Calculated properties

We ran r2SCAN+rVV10 shifted to the HSE06 gap on LiTlThS3 (Cmcm) and found that its refractive index at 589 nm (along a) is 2.71, its refractive index at 589 nm (along b) is 2.57 and its refractive index at 589 nm (along c) is 2.59. When Rb2ZrIBr5 (I4mm) is calculated with r2SCAN+rVV10 shifted to the HSE06 gap, the refractive index at 589 nm (across c) is 2.03 and the refractive index at 589 nm (along c) is 2.07.